DFT results

Q: What does HSE06+D3(BJ) give for RhTeBr [P3m1, no. 156]?
A: The me* is 0.82 m_0.

Task: estimate the HSE06+D3 result for InSiTe3 [P-31m, no. 162].
Answer: me* 0.29 m_0

Task: estimate the r²SCAN+D3(BJ)-ATM+SOC result for ScBr2I [C2/m] (remark: doubtful).
Answer: me* 1.49 m_0

Task: estimate the DFT (PBEsol) result for Fr3Cu3Sb2 [R-3m, no. 166].
Answer: me* 0.31 m_0

Task: estimate the HISS result for Rb2AgCl7 [C2/m, no. 12].
Answer: me* 1.70 m_0

Task: estimate the HSE03 result for GaAl4P2Sb3 [Cm, no. 8].
Answer: me* 0.34 m_0

Q: What does LAK give for Li4SnPbS4Se2 [Cm, no. 8]?
A: The me* is 0.81 m_0.

Q: What does TASK give for HfPt3S8 [C2/m, no. 12] (remark: doubtful: differences from other cells or methods may come from unequal k-meshes, smearings or other settings)?
A: The me* is 0.47 m_0.

Task: estimate the DFT (r2SCAN) result for Al5As4Bi [I-4] (remark: doubtful).
Answer: me* 0.32 m_0

Q: What does LDA+SOC give for In2AlGaSe3Te [Pm, no. 6]?
A: The me* is 0.10 m_0.

Q: What does HISS+SOC give for Mg2Zn3Se2Te3 [R3m, no. 160]?
A: The me* is 0.17 m_0.

Task: estimate the rVV10 result for Hf4ZrS4Se6 [Cm, no. 8] (remark: doubtful).
Answer: me* 0.59 m_0

Q: What does HSE12+SOC give for an isolated sheet of CaMgSbI [R-3m, no. 166] (1 layer)?
A: The me* is 0.25 m_0.

Q: What does TM give for Ta2Cr2O11 [R-3m, no. 166] (remark: doubtful)?
A: The me* is 1.04 m_0.

Task: estimate the DFT (LDA) result for ZnMoN2 [P6_3/mmc, no. 194] (remark: doubtful: the gap is so narrow that the bands may be inverted).
Answer: me* 0.50 m_0

Task: estimate the rVV10 result for SiSbSe3 [R-3, no. 148] (remark: doubtful: the gap is so narrow that the bands may be inverted).
Answer: me* 0.11 m_0

Task: estimate the DFT (PBEsol) result for ordered CsI1.5Br0.5 [Cm, no. 8].
Answer: me* 0.58 m_0

Task: estimate the r²SCAN+D4 result for ordered InTe0.5Se0.5 [Cm, no. 8].
Answer: me* 0.19 m_0

Task: estimate the DFT (PBEsol) result for Pb3Ti2SnO9 [Cm, no. 8] (remark: doubtful).
Answer: me* 1.38 m_0

Task: estimate the HISS result for CdMn2Br6 [P-31m].
Answer: me* 0.35 m_0

Q: What does SOGGA give for Pb2Sn6Se5S3 [Cm]?
A: The me* is 0.19 m_0.

Task: estimate the DFT (r2SCAN) result for LiNaPb2BrCl5 [P1, no. 1] (remark: doubtful).
Answer: me* 1.16 m_0

Task: estimate the DFT (r2SCAN) result for Fr8Hg2AsP3 [Pm, no. 6].
Answer: me* 0.25 m_0

Q: What does DFT (r2SCAN) give for orthorhombic CsPbCl3 [Pnma, no. 62]?
A: The me* is 0.92 m_0.

Task: estimate the DFT (PBEsol) result for InAl2P2As [Cm, no. 8] (remark: doubtful).
Answer: me* 0.33 m_0

Task: estimate the DFT (PBEsol) result for Li4SO3H4 [Pm, no. 6].
Answer: me* 0.51 m_0

Q: What does r²SCAN+D3(BJ) give for BiSb3S2Se2Te2 [Pm, no. 6]?
A: The me* is 0.17 m_0.

Task: estimate the DFT (r2SCAN) result for LT-HfMo2O8.
Answer: me* 0.94 m_0

Task: estimate the HLE16 result for Ca3Sn2PbHg3O6Cl6 [Cm].
Answer: me* 1.15 m_0

Task: estimate the DFT (LDA) result for AuAlS2 [P2/c, no. 13].
Answer: me* 0.26 m_0

Task: estimate the DFT (r2SCAN) result for Cs3Ag3P2 [R-3m, no. 166] (remark: doubtful).
Answer: me* 0.34 m_0

Q: What does DFT (r2SCAN) give for CsLiTeCl6 [P312, no. 149]?
A: The me* is 2.06 m_0.